Calculated properties

r2SCAN+rVV10 run on simple hexagonal graphite (carbon), neutral interstitial H atom, 72-site supercell, all Δμ = 0 relative to the elemental phases finished: formation energy = 2.72 eV